Simulation summary

free-standing wurtzite (P6_3mc) ZnO(0001) slab with 7 cation layers, 2×2 supercell, 2 × (OH⁻ on the +P face, H⁺ on the −P face), 1 Ca_Zn per 36 Å² cell in the outermost −P cation layer | r2SCAN+rVV10 (remark: this method missed its lab check) | segregation energy from the film's middle (negative if favorable) -0.189 eV per Ca
a free-standing (100) film of 6 cation layers cut from polar orthorhombic (Pca21) Hf0.5Zr0.5O2, polar axis c, Hf and Zr in alternate planes, 1×2 cell, bare, doped with 1 Ca for Hf and 1 O vacancy per 51 Å² cell, dopants in the outermost cation layer at the face with the lower vacuum level before doping | r2SCAN on r2SCAN+rVV10 geometries (remark: the same calculation in r2SCAN+rVV10 missed its lab check; the doped film is only metastable with the dopants in the middle; includes a rearrangement of a face with the dopants in the middle) | segregation energy from the film's middle (negative if favorable) -1.308 eV per Ca